crystal	case	functional	remark	result
reaction MoO2(acac)2* → MoO2(CH3C(O)CHC(CH2)O)(acac)* + H* on Mo(111)	acac: acetylacetonate	harmonic transition-state theory on r²SCAN+rVV10//rev-vdW-DF2	the same calculation in rev-vdW-DF2 missed its lab check on barriers	log₁₀ of the forward rate constant kf (s⁻¹) at 200 °C 10.6; log₁₀ of the forward rate constant kf (s⁻¹) at 300 °C 11.0; log₁₀ of the forward rate constant kf (s⁻¹) at 400 °C 11.3; log10 of the reverse reaction rate per site in s⁻¹ at unit coverages and 300 °C -1.7; base-10 logarithm of the reactive sticking coefficient at 300 °C 0.0
elementary step Si2H6* → SiH3SiH2* + H* on the Ir(111) surface precovered by 2.5 Me-amd nm⁻²	1.61 nm² cell, Me-amd: N,N'-dimethylacetamidinate	harmonic transition-state theory on rev-vdW-DF2	this method missed its lab check on clean surfaces' barriers; it may split as it lands; the saddle is mainly another motion than the bond's breaking; further bonds break past the saddle	log₁₀ of the forward rate constant kf (s⁻¹) at 200 °C 8.5; log₁₀ of the forward rate constant kf (s⁻¹) at 300 °C 9.0; log₁₀ of the forward rate constant kf (s⁻¹) at 400 °C 9.3
diene decoordination Ru(dmbd)(CO)3* → Ru(CO)3* + dmbd* on NH-covered Ru(0001) (7.5 nm⁻²)	1.59 nm² cell, dmbd: 2,3-dimethylbutadiene	harmonic transition-state theory on optB88-vdW//rev-vdW-DF2	the same calculation in rev-vdW-DF2 missed its lab check on clean surfaces' barriers; a ligand is bound by another atom than usual; the layer has a lower arrangement that the search missed; a lower path may have been missed; only an estimate, as no saddle converged; may be too fast, as any rise to the separated fragments isn't counted	log₁₀ of the forward rate constant kf (s⁻¹) at 200 °C 3.7; log₁₀ of the forward rate constant kf (s⁻¹) at 300 °C 5.7; log₁₀ of the forward rate constant kf (s⁻¹) at 400 °C 7.2
the reaction BH2F* → BH2* + F* on Rh(100)	-	harmonic transition-state theory on rev-vdW-DF2	this method missed its lab check on barriers; the path may rise further; only an estimate, as no saddle converged; further bonds break past the saddle	log₁₀ of the forward rate constant kf (s⁻¹) at 200 °C 12.0; log₁₀ of the forward rate constant kf (s⁻¹) at 300 °C 12.0; log₁₀ of the forward rate constant kf (s⁻¹) at 400 °C 12.1; log10 of the reverse reaction rate per site in s⁻¹ at unit coverages and 300 °C 1.3; base-10 logarithm of the reactive sticking coefficient at 300 °C -0.9